First-principles data

| Compound | Symmetry | Method | Remark | Longitudinal speed of sound in a polycrystal [km/s] | Transverse speed of sound in a polycrystal [km/s] | Elastic Debye temperature [K] | observed |
|---|---|---|---|---|---|---|---|
| cubic NbGe3 | #223 | PET-OMat-S (machine-learned potential) | - | 4.690 | 2.272 | 294.3 | - |
| wurtzite Si0.5Ge0.5 | #186 | PBEsol | - | 6.319 | 3.800 | 452.0 | - |
| antiperovskite Sr3PbO | Pm-3m | MACE-MPA-0 (machine-learned potential) | - | 3.937 | 2.414 | 261.4 | - |
| Ca3CSe | Pm-3m | LDA | doubtful | 5.963 | 3.733 | 434.1 | - |
| cubic Hf5SiN8 | #216 | SevenNet-0+D3(BJ) (machine-learned potential) | - | 5.931 | 3.046 | 441.3 | - |
| cubic BaTiO3 | #221 | rigid-ion Morse (force field) | - | 6.807 | 3.812 | 539.7 | BaTiO3 (P4mm): longitudinal speed of sound 5.47 km/s (ceramic, poled, along poling axis), transverse speed of sound 3.03 km/s (293 K, sample density 5.5 g/cm3) |
| monoclinic Ga5BP6 | #8 | PBEsol | - | 6.546 | 3.866 | 482.9 | - |
| RbCdBr3 | Pm-3m | SevenNet-0 (machine-learned potential) | - | 3.071 | 1.552 | 158.9 | - |